{"formula": "Al2O3 on (0001) GaN", "case": "O atom (bonded to 3 Al at 1.81 to 1.88 Å; 5.4 Å from the defect's centre; 3.2 Å into the amorphous Al2O3 from the interface at the Ga face (0001) of GaN) at an O vacancy (charge 0; 1.1 Å into the amorphous Al2O3 from the interface at the Ga face (0001) of GaN) in a stack", "xc": "PBEsol ΔSCF on HSE06 geometries", "remark": "atoms' shifts narrowly missed their lab check; one small model of the interface; the glass has partly ordered; not converged with the cell's size", "ΔBE(O 1s) vs. the interior mean of defect-free amorphous Al2O3 [eV]": -0.49, "O 1s initial-state shift with respect to the average binding energy in the interior of the amorphous Al2O3 without the defect [eV]": -0.23}
{"formula": "amorphous In-Ga oxide (In:Ga = 2:1)", "case": "O atom (of a hydroxyl; neighbours In at 2.15 Å (which has 5 O), In at 2.38 Å (4 O); H at 0.968 Å; 0.97 Å from the defect) at interstitial H (charge -1; as a hydroxyl; nearest metals In at 2.8 Å, In at 2.8 Å, In at 3.0 Å, In at 3.0 Å and In at 3.2 Å)", "xc": "LAK ΔSCF on r²SCAN geometries", "remark": "a learned potential made the glass; metals trap two of the electrons, and in HSE06 such forms are almost never as stable as charge +1; includes a lasting rearrangement of the glass; without the cell's charged background, about 0.2 eV higher per unit of positive charge", "O 1s XPS binding energy shift vs. the mean over O atoms in the defect-free film [eV]": 0.65}
{"formula": "amorphous In-Ga-Zn oxide (In:Ga:Zn = 1:1:2)", "case": "O atom (neighbours Ga at 1.82 Å (which has 4 O), Ga at 1.91 Å (4 O), Zn at 1.99 Å (4 O); 3.55 Å from the defect) at interstitial H (charge -1; as H on metal; nearest metals Ga at 1.7 Å, In at 1.9 Å, Zn at 2.8 Å, Zn at 2.9 Å and Zn at 3.2 Å)", "xc": "LAK ΔSCF on r²SCAN geometries", "remark": "not checked against measurements; a learned potential made the glass; usually not the lowest form at this charge; without the cell's charged background, about 0.2 eV higher per unit of positive charge", "O 1s XPS binding energy shift vs. the mean over O atoms in the defect-free film [eV]": 0.26}
{"formula": "In-Zn-O in the amorphous phase (In:Zn at. ratio 1:5)", "case": "O atom (neighbours Zn at 1.90 Å (which has 4 O), Zn at 1.95 Å (4 O), In at 2.06 Å (5 O); 2.81 Å from the defect) at an O vacancy holding two H (charge 0; as two H on metals; the missing O was bonded to 4 Zn; nearest metals Zn at 1.9 Å, Zn at 1.9 Å, Zn at 2.3 Å, Zn at 2.4 Å and Zn at 3.1 Å)", "xc": "LAK ΔSCF on r²SCAN geometries", "remark": "not checked against measurements; a learned potential made the glass", "O 1s XPS binding energy shift vs. the mean over O atoms in the defect-free film [eV]": -0.69}
{"formula": "GeO2 on (001)-oriented Ge", "case": "O atom (bonded to 2 Ge at 1.74 to 1.75 Å with an angle of 135°; 2.6 Å from the defect's centre; 2.8 Å into the amorphous GeO2 from the interface) at an O vacancy (charge 0; 2.6 Å into the amorphous GeO2 from the interface) in a stack", "xc": "PBEsol ΔSCF on HSE06 geometries", "remark": "atoms' shifts narrowly missed their lab check; one small model of the interface", "ΔBE(O 1s) vs. the interior mean of defect-free amorphous GeO2 [eV]": -0.18, "O 1s initial-state shift with respect to the average binding energy in the interior of the amorphous GeO2 without the defect [eV]": -0.06, "core-hole screening part of the oxygen 1s XPS peak shift from the mean position inside the defect-free amorphous GeO2 layer [eV]": -0.12}
{"formula": "amorphous SiO2 on amorphous InGaZnO4 (model 2)", "case": "O atom (bonded to 2 Ga at 1.88 to 1.94 Å and 1 Zn at 1.93 Å; 2.9 Å from the defect's centre; 3.5 Å into the amorphous InGaZnO4 from the interface) at an O vacancy with added 2 Cl (charge 0; 1.9 Å into the amorphous InGaZnO4 from the interface) in a stack", "xc": "r²SCAN ΔSCF on HSE06 geometries", "remark": "atoms' shifts narrowly missed their lab check; one small model of the interface; includes a wider rearrangement of the stack", "ΔBE(O 1s) vs. the interior mean of defect-free amorphous InGaZnO4 [eV]": 0.31}
{"formula": "amorphous HfO2 on amorphous SiO2", "case": "O atom (bonded to 2 Si at 1.65 to 1.72 Å and 1 Hf at 2.40 Å; 3.5 Å from the defect's centre; 1.5 Å into the amorphous SiO2 from the interface) at interstitial H (charge +1; 0.9 Å into the amorphous SiO2 from the interface) in a stack", "xc": "r²SCAN ΔSCF on HSE06 geometries", "remark": "atoms' shifts narrowly missed their lab check; one small model of the interface", "O 1s binding energy shift with respect to the same atom without the defect [eV]": 0.63}
{"formula": "a-InGaZnO4 obtained at a quenching rate of 3 K ps⁻¹", "case": "O atom (neighbours Zn at 1.88 Å (which has 4 O), Zn at 1.93 Å (4 O), Zn at 2.11 Å (4 O), In at 2.13 Å (3 O); 2.5 Å from the defect) at an O vacancy (charge 0; the missing O was bonded to 2 In and 2 Zn; nearest metals In at 1.9 Å, In at 1.9 Å, Zn at 2.2 Å, Zn at 2.3 Å and Ga at 3.4 Å)", "xc": "HSE06 ΔSCF on r²SCAN geometries", "remark": "not checked against measurements; a learned potential made the glass", "O 1s XPS binding energy shift vs. the mean over O atoms in the defect-free film [eV]": 0.09}